Computed values

crystal, symmetry, theory, result
Cu5Zn4, I4/mmm, r2SCAN, imaginary dielectric function ε2 (interband only) at 3 eV 11; imaginary dielectric function ε2 (interband only) at 5 eV 5.3
HfZr2In, P4/mmm, r2SCAN, imaginary dielectric function ε2 (interband only) at 3 eV 19; imaginary dielectric function ε2 (interband only) at 5 eV 10
Sr2Pt4In3Sb, P-4m2, r2SCAN, imaginary dielectric function ε2 (interband only) at 0.5 eV 76; imaginary dielectric function ε2 (interband only) at 0.75 eV 39; imaginary dielectric function ε2 (interband only) at 1 eV 32; imaginary dielectric function ε2 (interband only) at 1.25 eV 35; imaginary dielectric function ε2 (interband only) at 1.5 eV 32; imaginary dielectric function ε2 (interband only) at 2 eV 13
Sc8Ru2Sn, Imm2, r2SCAN, imaginary dielectric function ε2 (interband only) at 3 eV 16; imaginary dielectric function ε2 (interband only) at 5 eV 6.9
Hf2ZrPd3, P4/mmm, r2SCAN, imaginary dielectric function ε2 (interband only) at 0.5 eV 84; imaginary dielectric function ε2 (interband only) at 0.75 eV 64; imaginary dielectric function ε2 (interband only) at 1 eV 35; imaginary dielectric function ε2 (interband only) at 1.25 eV 23; imaginary dielectric function ε2 (interband only) at 1.5 eV 15; imaginary dielectric function ε2 (interband only) at 2 eV 11
Ca2ScRh4Sb3, P-4m2, r2SCAN, imaginary dielectric function ε2 (interband only) at 3 eV 12; imaginary dielectric function ε2 (interband only) at 5 eV 6.7
DyCuAs2, P4/nmm, r2SCAN, imaginary dielectric function ε2 (interband only) at 0.5 eV 24; imaginary dielectric function ε2 (interband only) at 0.75 eV 20; imaginary dielectric function ε2 (interband only) at 1 eV 12; imaginary dielectric function ε2 (interband only) at 1.25 eV 11; imaginary dielectric function ε2 (interband only) at 1.5 eV 11; imaginary dielectric function ε2 (interband only) at 2 eV 12
Ta2Ni3Zn, P63/mmc, r2SCAN, imaginary dielectric function ε2 (interband only) at 0.5 eV 93; imaginary dielectric function ε2 (interband only) at 0.75 eV 86; imaginary dielectric function ε2 (interband only) at 1 eV 60; imaginary dielectric function ε2 (interband only) at 1.25 eV 41; imaginary dielectric function ε2 (interband only) at 1.5 eV 37; imaginary dielectric function ε2 (interband only) at 2 eV 27
NbCoPd, Cmcm, r2SCAN, imaginary dielectric function ε2 (interband only) at 0.5 eV 41; imaginary dielectric function ε2 (interband only) at 0.75 eV 36; imaginary dielectric function ε2 (interband only) at 1 eV 30; imaginary dielectric function ε2 (interband only) at 1.25 eV 27; imaginary dielectric function ε2 (interband only) at 1.5 eV 33; imaginary dielectric function ε2 (interband only) at 2 eV 30
Cr2MnGeN, I4/mcm, r2SCAN, imaginary dielectric function ε2 (interband only) at 3 eV 14; imaginary dielectric function ε2 (interband only) at 5 eV 9.1
Ti2NiZn, P4mm, r2SCAN, imaginary dielectric function ε2 (interband only) at 3 eV 19; imaginary dielectric function ε2 (interband only) at 5 eV 8.6
La4Ag3Zn2, P-3m1, r2SCAN, imaginary dielectric function ε2 (interband only) at 3 eV 8.0; imaginary dielectric function ε2 (interband only) at 5 eV 4.9